First-principles data

the reactant complex of the gas-phase oxidative addition MoHCp(CO)2 + NH3 → MoH2(NH2)Cp(CO)2 (spin singlet) was studied in PW6B95-D3(BJ)//ωB97X-D3(BJ) (remark: not checked against measurements), where its enthalpy at 298 K relative to the separated reactants equals -119.6 kJ/mol.
the WF₅···SiCl₃F product complex formed by gas-phase abstraction from WF₆ by SiCl₃ (doublet state) was studied in r²SCAN-D4//ωB97X-D3(BJ) (remark: not checked against measurements; strong spin-orbit coupling is left out), where its enthalpy at 298 K relative to the separated reactants equals -129.7 kJ/mol.
the reactant complex of the gas-phase oxidative addition Ir(acac) + HI → IrH(acac)I (singlet; acac: acetylacetonate) was studied in PBE0-D3(BJ)//ωB97X-D3(BJ) (remark: not checked against measurements), where its enthalpy at 298 K relative to the separated reactants equals -124.9 kJ/mol.
the CoH(CO)₃···CH₂CHCH₂SiH₂SiH₃ product complex formed by gas-phase ligand exchange between Co(CH₂CHCH₂)(CO)₃ and Si₂H₆ (spin singlet) was studied in r²SCAN-D4//ωB97X-D3(BJ) (remark: not checked against measurements), where its enthalpy at 298 K relative to the separated reactants equals -13.7 kJ/mol.
Within r²SCAN-D4//ωB97X-D3(BJ), the reactant complex of the gas-phase ligand exchange Rh(acac)(cod) + Al(CH3)3 → Rh(CH3)(cod) + Al(acac)(CH3)2 (singlet; acac: acetylacetonate, cod: 1,5-cyclooctadiene) (remark: not checked against measurements) is found to have an enthalpy at 298 K relative to the separated reactants of -65.4 kJ/mol.
Within PW6B95-D3(BJ)//ωB97X-D3(BJ), the complex of Hf(SiHCl₂)Cl₃ with HCl resulting from gas-phase silyl group transfer between HfCl₄ and SiH₂Cl₂ (spin singlet) (remark: not checked against measurements) is found to have an enthalpy at 298 K relative to the separated reactants of 153.4 kJ/mol.
Within PW6B95-D3(BJ)//ωB97X-D3(BJ), the Ru(CO)₃···HCl precursor complex on the gas-phase oxidative-addition pathway to RuHCl(CO)₃ (spin singlet) (remark: not checked against measurements) is found to have an enthalpy at 298 K relative to the separated reactants of -63.9 kJ/mol.
the reactant complex of the gas-phase reaction Al(CH3CH(CH3)O)(CH3)2 + Si(O)(OSiH3)3 → Al(CH3CH(CH2)O)(CH3)2 + Si(OH)(OSiH3)3 (doublet; second reactant: a molecular model of a non-bridging oxygen, which is an Si-O radical; surface modeled: silica) was studied in r²SCAN-D4//ωB97X-D3(BJ) (remark: not checked against measurements), where its enthalpy at 298 K relative to the separated reactants equals -291.0 kJ/mol.